Computed values

Calculations on MoNiP₂ in #194 with r2SCAN+rVV10 yield an atomic volume of 13.3 A^3/atom.